Calculations on Ir2LuTi2 (Fmmm, No. 69) with PBEsol yield a lattice constant a of 5.884 Å, a lattice constant b of 5.890 Å, a lattice constant c of 10.66 Å, a density of 11.78 g/cm³, a mean distance to the nearest neighbour of 2.648 Å and a mean distance from Lu to its 16 nearest neighbours of 3.292 Å.

Calculations on Mn6NiPdPt2 (P4mm, No. 99) with PBEsol (remark: doubtful) yield a lattice constant a of 2.779 Å, a lattice constant c of 16.96 Å, a density of 11.22 g/cm³, a mean distance to the nearest neighbour of 2.555 Å and a mean distance from Mn to its 12 nearest neighbours of 2.644 Å.

Calculations on Ga3In2N5 (Imm2, No. 44) with r2SCAN yield a lattice constant a of 3.303 Å, a lattice constant b of 16.57 Å and a lattice constant c of 4.722 Å.

With r2SCAN, we obtain for a Sn(Mn) center in L21 Co2GaMn (substituted fraction x = 1/8) a lattice constant a of 5.729 Å, a mean distance from the doped site to its 8 nearest neighbours of 2.514 Å and a change in volume per atom of 2.719 %.